Simulation summary

Compound	Space group	Case	Functional	CBM depth below vacuum [eV]
La2OSeF2	R-3m, #166	(0001) surface, terminated by F over F and La, from the bulk band edges	HSE	1.65